We ran HSE06+D3 on rhombohedral perovskite BiAlO3 and found that its computed Eg is 4.10 eV.
We ran r²SCAN on Y4ScNi2Bi (I4/mcm) (metal: Ca) and found that its lower limit of the electrochemical stability window vs. Ca is 0.13 V and its theoretical Ca capacity of the first reduction plateau is 102 mAh/g.
We ran r²SCAN on Fe8Rh3Al (Imm2) and found that its volume is 12.6 A^3/atom.
We ran r²SCAN+U on Tl2MnPdCl6 (R32) and found that its net magnetic moment μ is 0.00 Bohr magnetons per atom.